Computed values

compound & symmetry & functional & colour CIELAB (L*) & colour CIELAB (a*) & colour CIELAB (b*) & colour CIELAB (C*) \\
\hline
SrHfTiIr2 & I-4m2 & r2SCAN & 73 & 2 & 1 & 2 \\
Ta2Nb5Pd2 & P-1 & r2SCAN & 83 & 1 & 4 & 4 \\
HfRhPt4 & C2/m & r2SCAN & 82 & 3 & 5 & 6 \\
CsPd2Bi & Pmmn & r²SCAN+rVV10 & 67 & 3 & -4 & 5 \\
SrLaY2S4 & P2/m & r2SCAN & 70 & 2 & 51 & 51 \\
SrCu3Al5 & Cmcm & r2SCAN & 82 & -1 & -4 & 4 \\
SrCu5P3 & Cmcm & r2SCAN & 67 & -2 & -6 & 7 \\
BaRhSn3 & I4mm & r2SCAN & 75 & 0.00 & -1 & 1 \\
Y8CP3Se4 & R-3m & r2SCAN & 57 & -6 & -3 & 7 \\
tetragonal Sr8Fe8O23 & - & r²SCAN+U & 54 & 7 & -8 & 10 \\
Sr2Pd3 & Immm & r2SCAN & 74 & -1 & -1 & 1 \\
TbIrGe & Pnma & r2SCAN & 71 & -2 & 0.00 & 2 \\